Calculated properties

r²SCAN predicts that an O atom (bonded to 2 Ga and 1 Zn; 3.93 Å from the defect) at interstitial H (charge -1; as H on metal; nearest metals In at 1.8 Å, In at 2.8 Å, Ga at 3.0 Å, Zn at 3.2 Å and In at 3.3 Å) in InGaZnO4 (amorphous, low density, 5.24 g/cm³) (remark: such values missed their lab check; a learned potential made the glass; usually not the lowest form at this charge; includes a lasting rearrangement of the glass) has a ¹⁷O QCC (C_Q) of 5.27 MHz and a quadrupolar asymmetry of 0.64.